Calculated properties

When In3Ni7 [C2/m] is calculated with r2SCAN, the density of states at the Fermi energy is 0.49 per eV per atom.